Simulation summary

formula  space group  functional  result
Ca2ScPt4Si3  P-4m2, No. 115  r²SCAN  n(Sc 3d) per atom summed over filled states 1.9; occupied Sc 3d band centre relative to EF -2.77 eV; n(Pt 5d) per atom summed over filled states 9.1; occupied Pt 5d band centre relative to EF -4.16 eV; n(Si 3p) per atom summed over filled states 3.2; occupied Si 3p band centre relative to EF -3.85 eV
LaAu2InGe  P4/nmm  r²SCAN  n(In 5s) per atom summed over filled states 1.2; occupied In 5s band centre relative to EF -5.82 eV; n(In 5p) per atom summed over filled states 2.3; occupied In 5p band centre relative to EF -3.12 eV; n(Ge 4s) per atom summed over filled states 1.5; occupied Ge 4s band centre relative to EF -8.88 eV
CePu2O6  P-3m1, No. 164  r2SCAN+U  n(Pu 5f) per atom summed over filled states 4.7; normalized first moment of the occupied Pu 5f projected density of states about the VBM -1.24 eV; n(O 2p) per atom summed over filled states 4.7; normalized first moment of the occupied O 2p projected density of states about the VBM -2.55 eV
ZrCoPtZn  F-43m, No. 216  r²SCAN  n(Zr 4d) per atom summed over filled states 3.3; occupied Zr 4d band centre relative to EF -2.81 eV; n(Co 3d) per atom summed over filled states 7.8; occupied Co 3d band centre relative to EF -2.08 eV; n(Pt 5d) per atom summed over filled states 9.0; occupied Pt 5d band centre relative to EF -3.98 eV
K3AgCd2F9  P-3m1  r²SCAN  n(K 3p) per atom summed over filled states 6.0; occupied K 3p band centre relative to EF -12.58 eV; n(Ag 4d) per atom summed over filled states 9.4; occupied Ag 4d band centre relative to EF -2.83 eV; n(Cd 4d) per atom summed over filled states 9.9; occupied Cd 4d band centre relative to EF -6.56 eV
Ba(VO)2(PO4)2  P2_1/c, No. 14  r2SCAN+U  n(Ba 5p) per atom summed over filled states 5.9; normalized first moment of the occupied Ba 5p projected density of states about the VBM -11.57 eV; n(V 3d) per atom summed over filled states 3.0; normalized first moment of the occupied V 3d projected density of states about the VBM -3.34 eV; n(P 3p) per atom summed over filled states 1.0; normalized first moment of the occupied P 3p projected density of states about the VBM -6.44 eV
Ba2Pt3AuSn4  P-4m2, No. 115  r²SCAN  n(Sn 5s) per atom summed over filled states 1.6; occupied Sn 5s band centre relative to EF -7.49 eV; n(Sn 5p) per atom summed over filled states 2.9; occupied Sn 5p band centre relative to EF -3.02 eV
C7H4N4S  P2_1/c, No. 14  r2SCAN+rVV10  n(C 2p) per atom summed over filled states 2.6; normalized first moment of the occupied C 2p projected density of states about the VBM -4.93 eV; n(H 1s) per atom summed over filled states 0.6; normalized first moment of the occupied H 1s projected density of states about the VBM -6.65 eV; n(N 2p) per atom summed over filled states 3.2; normalized first moment of the occupied N 2p projected density of states about the VBM -4.51 eV